Relaxed structures from a DFT study of an As dangling bond (backed by three Ga) near the interface of HfO2 on GaAs(110)

They can include metastable forms and reference structures, such as a clean host or a free molecule. Learned potentials proposed many of the starting structures, and made any amorphous part.

A reaction's end (As48Ga48H5Hf39O79, net moment 1 μB), relaxed in r2SCAN:
219
Lattice="11.3358 0 0 0 12.0234 0 -0.0142 0.5917 27.5038" pbc="T T T"
Ga 8.204 2.287 0.081
As 1.266 0.125 0.296
As 6.902 4.391 0.293
Ga 2.851 2.062 0.435
As 1.351 4.051 0.456
Ga 8.702 10.387 0.487
Ga 8.522 6.167 0.647
Ga 2.663 10.167 0.566
As 1.289 8.099 0.72
As 7.358 8.32 0.661
Ga 2.632 6.053 0.801
Ga 5.867 0.178 2.194
As 9.838 2.175 2.183
Ga 0.047 0.229 2.398
As 4.326 2.114 2.415
Ga 5.684 4.171 2.419
As 4.333 10.232 2.36
Ga 0.005 4.074 2.475
As 4.339 6.204 2.505
Ga 5.725 8.23 2.508
As 9.984 6.129 2.575
As 9.987 10.249 2.556
Ga 11.279 8.195 2.708
As 7.117 0.151 4.337
Ga 8.555 2.137 4.29
As 1.476 0.19 4.42
Ga 2.962 2.14 4.446
As 1.502 4.132 4.437
As 7.115 4.13 4.425
Ga 2.912 10.212 4.398
Ga 8.516 6.128 4.519
Ga 2.897 6.162 4.499
As 7.144 8.173 4.499
Ga 8.535 10.2 4.506
As 1.504 8.187 4.561
As 9.982 2.147 6.319
Ga 0.075 0.146 6.445
Ga 0.089 4.134 6.442
As 4.31 10.165 6.422
Ga 5.741 12.158 6.359
As 4.327 2.137 6.471
Ga 5.745 4.134 6.46
As 4.325 6.146 6.503
As 9.988 6.137 6.481
Ga 0.066 8.146 6.541
Ga 5.734 8.155 6.489
As 9.996 10.162 6.482
Ga 8.591 2.126 8.335
As 7.181 12.134 8.336
Ga 2.889 10.131 8.433
Ga 2.904 2.118 8.467
As 1.506 4.138 8.454
As 7.163 4.134 8.464
Ga 2.938 6.123 8.535
Ga 8.609 6.124 8.505
As 1.495 8.119 8.524
As 7.174 8.136 8.478
Ga 8.612 10.128 8.504
As 1.482 12.147 8.469
As 10.069 2.134 10.299
Ga 5.698 12.091 10.277
As 4.285 10.105 10.427
As 4.314 2.091 10.455
Ga 0.175 4.117 10.51
Ga 5.701 4.112 10.456
As 10.034 6.104 10.512
Ga 5.739 8.118 10.465
As 10.08 10.097 10.498
Ga 0.124 12.126 10.534
As 4.302 6.133 10.578
Ga 0.165 8.078 10.592
Ga 8.502 2.093 12.146
As 7.286 12.046 12.09
As 7.115 4.08 12.433
Ga 8.494 6.089 12.428
As 7.135 8.132 12.449
As 1.582 4.064 12.541
Ga 8.652 10.04 12.488
Ga 2.951 10.127 12.517
Ga 3.021 2.049 12.565
As 1.572 8.069 12.633
As 1.532 12.114 12.588
Ga 3.029 6.046 12.774
As 10.139 2.147 13.896
Ga 5.983 12.071 14.052
Ga 11.223 8.072 14.449
As 4.492 1.973 14.52
Ga 5.797 4.1 14.538
Ga 0.11 4.336 14.546
As 9.732 6.098 14.495
Ga 5.81 8.19 14.532
As 4.377 10.223 14.455
Ga 11.248 12.098 14.514
As 9.879 10.102 14.617
As 4.477 6.14 14.781
O 1.369 5.567 15.247
H 8.553 1.25 15.436
O 7.27 11.93 15.42
O 9.16 2.031 15.492
H 6.784 8.463 15.718
H 11.262 3.497 16.029
O 7.037 4.115 15.996
O 0.094 0.655 16.409
O 0.398 8.142 16.351
Hf 4.207 12.027 16.599
Hf 8.329 5.601 16.818
Hf 1.509 6.414 16.913
O 8.645 7.905 17.247
O 5.786 1.152 17.306
Hf 7.176 11.583 17.329
O 2.977 1.285 17.432
Hf 10.292 2.313 17.387
O 6.521 6.301 17.447
Hf 10.199 9.108 17.36
O 8.911 3.806 17.539
O 2.676 10.825 17.482
Hf 6.885 2.853 17.643
O 3.219 7.552 17.589
O 5.33 10.541 17.556
O 2.82 4.987 17.716
O 8.425 1.28 17.838
O 5.031 3.786 17.828
O 8.921 10.674 17.817
O 0.073 5.586 17.943
Hf 4.611 5.961 17.978
Hf 1.199 12.255 18.059
O 1.003 2.514 18.195
Hf 3.114 3.094 18.381
Hf 3.68 9.353 18.439
O 0.027 10.495 18.665
O 8.672 6.008 18.823
Hf 7.374 7.605 18.949
O 10.736 1.035 19.053
O 10.651 7.988 19.067
O 5.226 7.775 19.209
O 7.144 11.814 19.484
Hf 9.223 11.834 19.556
O 7.077 3.249 19.681
Hf 10.521 5.93 19.66
O 10.43 3.658 19.82
O 2.123 9.136 19.833
O 7.637 9.308 19.899
O 1.877 0.713 19.986
O 4.282 2.181 20.028
O 4.869 5.25 19.968
O 2.187 3.802 20.053
O 4.223 10.398 20.153
Hf 0.635 2.474 20.399
Hf 0.111 9.259 20.367
Hf 6.258 10.521 20.694
Hf 8.726 3.489 20.925
O 7.177 6.88 20.853
O 8.873 1.344 20.964
Hf 5.472 3.48 20.969
O 0.624 6.397 21.061
O 10.049 10.703 21.058
Hf 3.434 0.645 21.236
O 9.328 5.397 21.268
Hf 5.198 6.808 21.263
O 3.231 7.107 21.436
Hf 2.22 5.19 21.579
O 5.363 12.145 21.641
O 10.032 8.132 21.677
Hf 3.089 9.199 21.7
O 5.238 8.852 21.877
O 0.116 1.327 22.07
O 0.88 3.728 22.145
O 7.153 4.391 22.129
O 1.113 8.969 22.216
O 4.067 4.33 22.258
O 7.506 10.927 22.366
O 3.017 11.087 22.541
O 2.87 1.905 22.606
Hf 8.111 6.322 22.602
O 5.884 2.357 22.727
Hf 9.163 9.642 22.73
Hf 9.624 0.949 22.843
O 9.278 3.052 22.848
Hf 0.164 7.302 23.051
O 5.813 6.549 23.201
O 7.699 8.333 23.335
O 1.745 5.947 23.395
Hf 6.216 12.323 23.422
O 9.947 6.125 23.634
Hf 0.92 2.441 23.739
O 10.011 11.195 23.788
Hf 5.754 8.683 23.913
O 3.492 8.86 23.933
Hf 4.187 3.076 23.981
Hf 7.553 3.228 23.998
O 7.877 1.189 24.051
O 10.216 8.657 24.185
O 5.494 10.638 24.297
O 4.544 0.986 24.514
O 7.764 5.37 24.497
Hf 3.376 11.402 24.538
O 10.677 1.492 24.608
O 1.683 12.47 24.649
O 3.967 5.073 24.797
O 2.384 3.246 24.856
O 0.146 4.274 24.912
O 5.885 3.571 25.035
Hf 5.774 5.724 25.207
O 0.85 7.323 25.173
Hf 1.992 5.285 25.291
O 0.939 9.914 25.333
Hf 9.776 5.132 25.37
Hf 11.27 11.712 25.38
O 5.649 7.666 25.578
Hf 2.528 8.568 25.657
O 8.784 3.406 25.778
Hf 10.712 8.611 26.077
O 3.399 10.341 26.303
O 3.088 6.8 26.424
O 9.733 6.811 26.581
O 9.996 10.472 26.603
H 3.896 2.642 26.79
H 6.443 8.85 26.969
As 7.044 0.71 27.498

A reaction's end (As48Ga48H5Hf39O79, net moment 1 μB), relaxed in r2SCAN:
219
Lattice="11.3358 0 0 0 12.0234 0 -0.0142 0.5917 27.5038" pbc="T T T"
As 7.048 0.119 0.001
Ga 8.204 2.279 0.088
As 1.248 0.122 0.301
As 6.899 4.38 0.289
Ga 2.832 2.061 0.436
As 1.326 4.049 0.438
Ga 8.696 10.384 0.48
Ga 8.506 6.169 0.627
Ga 2.65 10.163 0.572
As 1.285 8.09 0.721
As 7.343 8.326 0.65
Ga 2.623 6.04 0.796
Ga 5.853 0.198 2.204
As 9.816 2.188 2.205
Ga 0.025 0.246 2.402
As 4.306 2.132 2.416
Ga 5.671 4.185 2.415
As 4.314 10.254 2.367
Ga 11.314 4.093 2.458
As 4.327 6.219 2.496
Ga 5.706 8.252 2.497
As 9.958 6.151 2.563
As 9.969 10.266 2.555
Ga 11.26 8.212 2.7
Ga 8.532 2.169 4.324
As 1.445 0.229 4.426
As 7.092 0.185 4.359
Ga 2.933 2.174 4.442
As 1.477 4.167 4.404
As 7.093 4.164 4.426
Ga 2.885 10.254 4.402
Ga 2.872 6.199 4.481
Ga 8.488 6.169 4.506
As 7.117 8.212 4.491
Ga 8.513 10.235 4.506
As 1.482 8.223 4.553
Ga 5.712 0.19 6.385
As 9.945 2.199 6.369
Ga 0.052 4.187 6.395
As 4.273 10.227 6.431
Ga 0.046 0.204 6.455
As 4.291 2.185 6.473
Ga 5.705 4.181 6.452
As 4.295 6.199 6.482
As 9.96 6.197 6.464
Ga 0.045 8.208 6.533
Ga 5.692 8.217 6.471
As 9.969 10.218 6.486
As 7.148 0.184 8.375
Ga 8.556 2.195 8.413
As 1.478 4.203 8.378
As 1.432 0.2 8.491
Ga 2.876 2.179 8.477
As 7.12 4.195 8.454
Ga 2.898 6.199 8.503
Ga 8.541 6.197 8.463
As 1.471 8.205 8.522
As 7.13 8.221 8.454
Ga 2.872 10.229 8.458
Ga 8.574 10.204 8.501
As 9.993 2.22 10.421
Ga 0.09 4.205 10.37
Ga 5.702 8.24 10.442
Ga 5.743 12.219 10.376
As 4.276 2.17 10.481
Ga 5.688 4.173 10.462
As 4.315 6.225 10.509
As 9.948 6.185 10.458
Ga 0.062 8.154 10.534
As 4.263 10.238 10.466
As 10.002 10.188 10.513
Ga 0.053 12.216 10.55
As 1.586 4.205 12.286
As 7.323 12.242 12.271
Ga 8.425 6.218 12.395
As 7.064 8.247 12.443
Ga 8.654 2.311 12.483
As 7.084 4.191 12.459
Ga 8.591 10.145 12.53
Ga 2.775 10.191 12.467
Ga 2.91 2.135 12.57
Ga 3.007 6.171 12.623
As 1.464 8.127 12.552
As 1.412 12.214 12.61
Ga 5.608 12.014 13.905
Ga 0.077 4.47 14.132
As 9.725 6.216 14.419
Ga 11.187 8.187 14.418
As 4.132 10.176 14.43
As 4.343 2.065 14.527
As 10.147 2.409 14.485
Ga 5.689 4.2 14.511
Ga 5.688 8.233 14.492
Ga 11.172 12.26 14.596
As 4.303 6.216 14.706
As 9.843 10.216 14.658
H 8.215 2.215 15.204
O 1.259 5.173 15.338
H 7.127 1.022 15.45
O 7.297 2.007 15.529
O 6.483 11.656 15.605
H 6.653 8.474 15.69
O 6.937 4.401 15.961
O 0.413 8.056 16.309
O 0.104 0.607 16.514
Hf 4.35 11.937 16.644
Hf 8.309 5.662 16.75
Hf 1.545 6.284 16.829
O 8.667 7.882 17.224
O 8.931 3.777 17.321
Hf 10.238 9.062 17.346
O 3.061 1.213 17.431
O 5.816 1.122 17.55
Hf 10.333 2.296 17.523
Hf 6.904 2.861 17.495
O 6.503 6.408 17.465
O 2.747 10.761 17.505
Hf 7.169 11.529 17.478
O 3.225 7.497 17.62
O 2.867 4.938 17.702
O 8.583 1.22 17.82
O 5.074 3.778 17.791
O 5.366 10.452 17.767
O 8.933 10.604 17.832
O 0.145 5.536 17.956
Hf 4.63 5.954 18.012
O 1.055 2.492 18.149
Hf 1.293 12.199 18.064
Hf 3.175 3.038 18.362
Hf 3.694 9.281 18.506
O 0.033 10.441 18.689
O 8.687 5.949 18.778
Hf 7.403 7.571 18.968
O 10.845 0.976 19.123
O 10.641 7.935 19.055
O 5.229 7.763 19.279
O 7.232 11.764 19.534
O 7.13 3.202 19.63
Hf 10.537 5.897 19.628
Hf 9.338 11.756 19.554
O 10.413 3.535 19.678
O 2.13 9.084 19.872
O 7.662 9.265 19.933
O 1.936 0.71 19.983
O 4.31 2.154 20.029
O 2.22 3.769 20.031
O 4.907 5.219 19.956
O 4.196 10.373 20.237
Hf 0.685 2.43 20.398
Hf 0.132 9.174 20.382
Hf 6.265 10.465 20.708
Hf 5.531 3.442 20.926
Hf 8.75 3.413 20.888
O 7.205 6.816 20.851
O 8.93 1.276 20.953
O 0.648 6.38 21.032
O 10.096 10.633 21.081
Hf 3.479 0.605 21.246
O 9.386 5.309 21.235
Hf 5.216 6.761 21.287
O 3.254 7.071 21.451
Hf 2.24 5.16 21.556
O 5.41 12.119 21.635
O 10.035 8.06 21.684
Hf 3.107 9.17 21.75
O 5.267 8.809 21.9
O 0.157 1.292 22.071
O 0.878 3.702 22.112
O 7.196 4.347 22.106
O 4.11 4.317 22.224
O 1.121 8.93 22.241
O 7.506 10.854 22.387
O 2.894 1.887 22.594
Hf 8.163 6.265 22.581
O 3.037 11.069 22.579
O 5.919 2.327 22.708
Hf 9.181 9.593 22.738
Hf 9.659 0.911 22.841
O 9.3 3 22.829
Hf 0.185 7.254 23.058
O 5.853 6.51 23.21
O 7.732 8.272 23.343
O 1.759 5.898 23.381
Hf 6.242 12.288 23.426
O 9.982 6.064 23.623
Hf 0.94 2.423 23.735
O 10.024 11.157 23.795
Hf 4.216 3.067 23.945
Hf 5.798 8.655 23.925
O 3.517 8.817 23.945
O 7.904 1.15 24.046
Hf 7.581 3.193 23.981
O 10.238 8.612 24.184
O 5.51 10.611 24.316
O 4.575 0.976 24.505
O 7.802 5.327 24.482
O 10.701 1.465 24.601
Hf 3.402 11.401 24.563
O 1.704 12.457 24.669
O 2.417 3.228 24.834
O 3.993 5.059 24.783
O 0.171 4.232 24.902
O 5.91 3.544 25.013
Hf 5.807 5.692 25.198
O 0.871 7.29 25.169
Hf 2.019 5.261 25.283
O 0.948 9.889 25.334
Hf 9.803 5.094 25.377
Hf 11.284 11.688 25.385
O 5.679 7.632 25.582
Hf 2.541 8.548 25.663
O 8.806 3.376 25.784
Hf 10.723 8.588 26.079
O 3.405 10.324 26.317
O 3.101 6.78 26.426
O 9.734 6.791 26.572
O 9.999 10.446 26.603
H 3.882 2.639 26.797
H 6.425 8.881 26.961

A reaction's end (As48Ga48H5Hf39O79, net moment 1 μB), relaxed in r2SCAN:
219
Lattice="11.3358 0 0 0 12.0234 0 -0.0142 0.5917 27.5038" pbc="T T T"
Ga 8.205 2.276 0.098
As 1.228 0.112 0.306
As 6.885 4.37 0.288
Ga 2.798 2.058 0.439
As 1.283 4.05 0.425
Ga 8.679 10.38 0.463
Ga 8.48 6.172 0.611
Ga 2.637 10.156 0.573
As 1.267 8.086 0.714
As 7.314 8.33 0.651
Ga 2.596 6.034 0.794
Ga 5.815 0.197 2.19
As 9.787 2.183 2.196
Ga 11.321 0.234 2.399
As 4.262 2.128 2.421
Ga 5.627 4.181 2.405
As 4.281 10.25 2.373
Ga 11.274 4.097 2.457
As 4.286 6.213 2.5
Ga 5.668 8.247 2.498
As 9.915 6.15 2.556
As 9.927 10.257 2.552
Ga 11.222 8.207 2.687
As 7.038 0.18 4.35
Ga 8.474 2.167 4.295
As 1.39 0.22 4.429
Ga 2.875 2.169 4.444
As 1.422 4.164 4.414
As 7.037 4.156 4.419
Ga 2.827 10.248 4.396
Ga 2.815 6.197 4.48
Ga 8.43 6.163 4.494
As 7.062 8.205 4.498
Ga 8.455 10.231 4.498
As 1.425 8.218 4.55
As 9.878 2.191 6.333
Ga 5.638 0.184 6.367
Ga 11.304 0.198 6.45
Ga 5.631 4.18 6.437
Ga 11.312 4.186 6.4
As 4.204 10.219 6.427
As 4.223 2.178 6.479
As 4.229 6.194 6.482
As 9.885 6.191 6.46
Ga 5.623 8.216 6.473
Ga 11.3 8.205 6.519
As 9.89 10.21 6.494
Ga 8.45 2.194 8.335
As 1.401 4.2 8.395
As 7.03 4.19 8.446
Ga 8.446 6.199 8.448
Ga 2.777 10.226 8.436
As 7.05 12.197 8.371
As 1.353 0.194 8.491
Ga 2.789 2.179 8.474
Ga 2.809 6.204 8.486
As 1.389 8.198 8.503
As 7.028 8.214 8.481
Ga 8.479 10.201 8.508
As 9.913 2.215 10.308
Ga 5.598 12.207 10.342
Ga 5.571 4.191 10.44
Ga 11.328 4.21 10.373
As 9.867 6.188 10.437
As 4.168 2.178 10.498
As 4.186 6.208 10.519
Ga 5.571 8.25 10.463
Ga 11.318 8.156 10.511
As 4.122 10.237 10.47
As 9.933 10.18 10.526
Ga 11.295 12.228 10.541
Ga 8.427 2.303 12.205
As 7.191 12.214 12.22
Ga 8.317 6.24 12.33
As 1.383 4.146 12.386
As 6.967 4.222 12.437
As 1.388 8.119 12.535
As 6.959 8.255 12.458
Ga 2.643 10.223 12.488
Ga 8.494 10.159 12.507
Ga 2.856 2.163 12.618
Ga 2.882 6.13 12.64
As 1.286 12.275 12.653
Ga 5.526 12.123 13.903
Ga 11.177 4.519 14.224
As 9.727 2.32 14.293
As 9.575 6.292 14.396
Ga 11.167 8.14 14.43
As 4.05 10.238 14.399
Ga 5.657 4.222 14.547
Ga 5.559 8.271 14.496
As 4.283 2.122 14.598
As 4.197 6.215 14.727
As 9.727 10.308 14.734
Ga 11.087 12.333 14.664
H 7.807 1.172 15.029
O 8.167 2.015 15.357
O 1.051 4.996 15.485
H 8.628 11.313 15.563
O 6.33 11.639 15.572
H 6.527 8.484 15.704
O 6.984 4.33 15.967
O 0.437 7.989 16.289
O 0.121 0.768 16.526
Hf 4.416 11.89 16.638
Hf 8.337 5.678 16.747
Hf 1.628 6.223 16.819
O 8.716 7.905 17.223
O 9.1 3.824 17.253
Hf 7.308 11.603 17.311
O 5.981 1.198 17.415
Hf 10.319 9.056 17.364
O 3.166 1.182 17.504
Hf 7.052 2.87 17.509
O 6.557 6.406 17.466
O 2.789 10.74 17.499
O 2.974 4.891 17.648
Hf 10.453 2.362 17.7
O 3.287 7.473 17.665
O 5.436 10.484 17.773
O 8.677 1.279 17.914
O 5.193 3.779 17.854
O 9.026 10.601 17.86
Hf 4.699 5.939 18.041
O 0.349 5.566 18.121
Hf 1.356 12.201 18.073
O 1.163 2.474 18.217
Hf 3.299 3.018 18.382
Hf 3.76 9.287 18.506
O 0.165 10.424 18.639
O 8.77 5.966 18.756
Hf 7.48 7.6 18.972
O 10.687 7.965 19.074
O 10.925 0.943 19.182
O 5.324 7.796 19.284
O 7.256 11.757 19.438
O 7.224 3.243 19.615
Hf 9.336 11.777 19.566
O 10.48 3.47 19.67
Hf 10.6 5.965 19.672
O 2.203 9.078 19.883
O 2.006 0.666 19.995
O 4.411 2.133 20.043
O 2.333 3.764 20.05
O 4.955 5.242 19.981
O 7.764 9.262 19.989
O 4.247 10.386 20.234
Hf 0.802 2.412 20.441
Hf 0.21 9.21 20.383
Hf 6.324 10.49 20.651
O 7.285 6.796 20.837
Hf 8.824 3.405 20.912
Hf 5.605 3.456 20.933
O 8.938 1.271 20.978
O 0.72 6.387 21.069
O 10.171 10.646 21.062
Hf 3.555 0.587 21.25
O 9.462 5.291 21.243
Hf 5.296 6.803 21.282
O 3.325 7.072 21.464
Hf 2.319 5.165 21.564
O 5.482 12.106 21.629
O 10.1 8.051 21.663
Hf 3.166 9.172 21.758
O 5.324 8.829 21.903
O 0.2 1.292 22.085
O 0.944 3.705 22.114
O 7.266 4.335 22.109
O 4.175 4.291 22.233
O 1.177 8.941 22.245
O 7.579 10.877 22.354
O 2.93 1.876 22.575
Hf 8.22 6.26 22.59
O 3.104 11.067 22.589
O 5.981 2.317 22.7
Hf 9.228 9.588 22.704
Hf 9.702 0.895 22.853
O 9.363 2.995 22.85
Hf 0.24 7.255 23.059
O 5.919 6.504 23.196
O 7.781 8.272 23.326
O 1.826 5.901 23.392
Hf 6.304 12.275 23.424
O 10.034 6.061 23.628
Hf 0.977 2.422 23.748
O 10.069 11.142 23.785
Hf 4.265 3.052 23.94
Hf 5.848 8.654 23.929
Hf 7.637 3.183 23.995
O 3.566 8.819 23.958
O 7.956 1.142 24.061
O 10.277 8.61 24.162
O 5.579 10.605 24.327
O 4.624 0.968 24.49
O 7.855 5.319 24.484
O 10.74 1.451 24.61
Hf 3.448 11.398 24.573
O 1.747 12.446 24.679
O 2.468 3.219 24.829
O 4.041 5.05 24.791
O 0.218 4.215 24.885
O 5.957 3.531 25.007
Hf 5.854 5.679 25.199
O 0.895 7.279 25.171
Hf 2.065 5.252 25.285
O 0.971 9.877 25.334
Hf 9.856 5.087 25.386
Hf 11.318 11.675 25.393
O 5.725 7.616 25.575
Hf 2.562 8.544 25.666
O 8.846 3.378 25.8
Hf 10.731 8.581 26.068
O 3.423 10.32 26.326
O 3.12 6.776 26.433
O 9.732 6.795 26.564
O 10.002 10.436 26.59
H 3.86 2.632 26.811
H 6.385 8.903 26.971
As 7.017 0.715 27.494

A reaction's end (As48Ga48H5Hf39O79, net moment 1 μB), relaxed in r2SCAN:
219
Lattice="11.3358 0 0 0 12.0234 0 -0.0142 0.5917 27.5038" pbc="T T T"
As 7.046 0.12 0.001
Ga 8.201 2.28 0.088
As 1.246 0.123 0.3
As 6.897 4.381 0.288
Ga 2.829 2.061 0.435
As 1.323 4.05 0.437
Ga 8.694 10.384 0.48
Ga 8.504 6.17 0.626
As 7.34 8.327 0.65
Ga 2.647 10.164 0.571
As 1.282 8.091 0.72
Ga 2.621 6.041 0.795
Ga 5.85 0.199 2.203
As 9.812 2.189 2.205
Ga 0.022 0.247 2.401
As 4.304 2.133 2.416
Ga 5.668 4.186 2.414
As 4.311 10.255 2.367
Ga 11.311 4.095 2.456
As 4.324 6.22 2.495
Ga 5.703 8.253 2.497
As 9.955 6.152 2.562
As 9.966 10.267 2.555
Ga 11.257 8.213 2.699
Ga 8.529 2.171 4.323
As 1.442 0.23 4.425
As 7.09 0.186 4.358
Ga 2.93 2.176 4.442
As 1.474 4.169 4.403
As 7.089 4.165 4.426
Ga 2.881 10.255 4.401
Ga 2.869 6.2 4.48
Ga 8.485 6.17 4.505
As 7.113 8.214 4.49
Ga 8.51 10.237 4.505
As 1.479 8.225 4.552
Ga 5.708 0.191 6.384
As 9.942 2.201 6.368
Ga 0.048 4.189 6.394
As 4.269 10.229 6.43
Ga 0.043 0.206 6.454
As 4.288 2.186 6.472
Ga 5.702 4.182 6.451
As 4.292 6.201 6.481
As 9.957 6.199 6.463
Ga 0.042 8.209 6.533
Ga 5.689 8.219 6.471
As 9.966 10.22 6.485
As 7.144 0.185 8.374
Ga 8.552 2.197 8.413
As 1.475 4.205 8.377
As 1.429 0.202 8.49
Ga 2.872 2.181 8.476
As 7.117 4.197 8.453
Ga 2.895 6.2 8.502
Ga 8.538 6.199 8.462
As 1.468 8.207 8.521
As 7.126 8.223 8.454
Ga 2.869 10.23 8.458
Ga 8.571 10.205 8.5
As 9.99 2.222 10.42
Ga 0.087 4.207 10.369
Ga 5.699 8.242 10.442
Ga 5.74 12.221 10.375
As 4.273 2.171 10.48
Ga 5.685 4.174 10.462
As 4.312 6.226 10.508
As 9.944 6.187 10.458
Ga 0.059 8.156 10.533
As 4.26 10.24 10.466
As 9.999 10.19 10.512
Ga 0.05 12.217 10.549
As 1.583 4.206 12.284
As 7.321 12.243 12.269
Ga 8.422 6.219 12.394
As 7.062 8.248 12.443
Ga 8.652 2.312 12.482
As 7.081 4.192 12.458
Ga 8.589 10.146 12.53
Ga 2.772 10.192 12.467
Ga 2.907 2.136 12.569
Ga 3.004 6.172 12.622
As 1.461 8.128 12.551
As 1.408 12.215 12.609
Ga 5.606 12.015 13.904
Ga 0.074 4.472 14.131
As 9.722 6.217 14.418
Ga 11.185 8.188 14.417
As 4.13 10.177 14.429
As 4.34 2.065 14.525
As 10.145 2.41 14.483
Ga 5.687 4.2 14.511
Ga 5.685 8.235 14.492
Ga 11.169 12.261 14.596
As 4.302 6.217 14.705
As 9.841 10.216 14.658
H 8.21 2.217 15.201
O 1.257 5.174 15.336
H 7.125 1.02 15.45
O 7.295 2.007 15.53
O 6.481 11.656 15.604
H 6.649 8.477 15.691
O 6.935 4.401 15.96
O 0.41 8.056 16.309
O 0.102 0.607 16.514
Hf 4.348 11.937 16.643
Hf 8.307 5.662 16.749
Hf 1.543 6.285 16.829
O 8.665 7.882 17.223
O 8.929 3.777 17.321
Hf 10.236 9.062 17.346
O 3.059 1.214 17.431
O 5.813 1.122 17.55
Hf 10.331 2.297 17.524
Hf 6.902 2.861 17.495
O 6.501 6.408 17.464
O 2.744 10.762 17.505
Hf 7.167 11.53 17.477
O 3.223 7.497 17.619
O 2.864 4.939 17.701
O 8.581 1.219 17.821
O 5.072 3.778 17.79
O 5.363 10.452 17.766
O 8.931 10.605 17.831
O 0.142 5.536 17.954
Hf 4.628 5.954 18.011
O 1.053 2.492 18.149
Hf 1.29 12.199 18.064
Hf 3.172 3.039 18.361
Hf 3.692 9.282 18.505
O 0.03 10.442 18.689
O 8.684 5.949 18.778
Hf 7.4 7.571 18.967
O 10.844 0.976 19.123
O 10.64 7.935 19.054
O 5.227 7.763 19.278
O 7.229 11.764 19.534
O 7.127 3.203 19.63
Hf 10.535 5.897 19.627
Hf 9.336 11.757 19.553
O 10.41 3.534 19.677
O 2.127 9.084 19.871
O 7.66 9.265 19.932
O 1.934 0.711 19.983
O 4.308 2.154 20.028
O 2.218 3.769 20.03
O 4.905 5.219 19.955
O 4.194 10.372 20.236
Hf 0.683 2.43 20.397
Hf 0.129 9.174 20.381
Hf 6.263 10.464 20.707
O 7.203 6.816 20.85
Hf 5.529 3.443 20.925
Hf 8.748 3.413 20.887
O 8.927 1.276 20.952
O 0.646 6.38 21.031
O 10.094 10.633 21.081
Hf 3.477 0.605 21.246
O 9.384 5.309 21.234
Hf 5.214 6.761 21.287
O 3.252 7.071 21.45
Hf 2.238 5.16 21.555
O 5.407 12.118 21.634
O 10.032 8.06 21.683
Hf 3.105 9.17 21.749
O 5.265 8.81 21.9
O 0.155 1.292 22.071
O 0.875 3.702 22.111
O 7.194 4.347 22.105
O 4.108 4.317 22.224
O 1.119 8.93 22.24
O 7.504 10.854 22.386
O 2.891 1.887 22.593
Hf 8.161 6.265 22.58
O 3.035 11.069 22.578
O 5.917 2.328 22.707
Hf 9.178 9.594 22.737
Hf 9.657 0.911 22.84
O 9.298 3 22.828
Hf 0.183 7.255 23.057
O 5.851 6.51 23.209
O 7.73 8.272 23.342
O 1.757 5.898 23.38
Hf 6.24 12.288 23.426
O 9.98 6.064 23.622
Hf 0.938 2.423 23.734
O 10.021 11.157 23.794
Hf 4.214 3.067 23.945
Hf 5.796 8.656 23.924
O 3.515 8.817 23.944
O 7.902 1.15 24.045
Hf 7.579 3.193 23.98
O 10.236 8.612 24.183
O 5.508 10.611 24.315
O 4.573 0.976 24.505
O 7.8 5.327 24.481
O 10.698 1.465 24.601
Hf 3.399 11.401 24.562
O 1.701 12.458 24.668
O 2.415 3.228 24.833
O 3.991 5.059 24.783
O 0.169 4.232 24.901
O 5.907 3.544 25.012
Hf 5.805 5.692 25.197
O 0.869 7.29 25.169
Hf 2.016 5.261 25.282
O 0.945 9.889 25.333
Hf 9.801 5.095 25.376
Hf 11.282 11.688 25.384
O 5.677 7.632 25.582
Hf 2.538 8.548 25.662
O 8.803 3.376 25.783
Hf 10.72 8.588 26.079
O 3.402 10.325 26.316
O 3.099 6.78 26.425
O 9.732 6.792 26.571
O 9.997 10.447 26.602
H 3.88 2.64 26.797
H 6.422 8.883 26.96
